At the r2SCAN with independent particles and HSE06's gap, where absorption reaches 1 per μm level, Mg2Mo3O8 [P63mc] shows a photon energy at which absorption reaches 1 per μm of 2.98 eV.
According to r2SCAN with independent particles and HSE06's gap, where absorption reaches 1 per μm, AgNbMoO6 [P-421m] (gap: HSE06, wavelength: 589, thickness: 500) has a photon energy at which absorption reaches 1 per μm of 3.58 eV.
According to r2SCAN with independent particles and HSE06's gap, where absorption reaches 1 per μm, trigonal magnesium arsenide (remark: by direct transitions alone, 0.58 eV above the indirect gap) has a photon energy at which absorption reaches 1 per μm of 2.12 eV.
At the r2SCAN with independent particles and HSE06's gap, where absorption reaches 1 per μm level, AsB3Se6 [Pa-3] (gap: HSE06, wavelength: 405, thickness: 500) shows a photon energy at which absorption reaches 1 per μm of 3.40 eV.